DFT results

* (010)-oriented orthorhombic ordered GaP0.2As0.6Sb0.2 surface (Imm2), slab thickness = 4.0 Å: DFT (PBEsol) surface energy 0.55 J/m2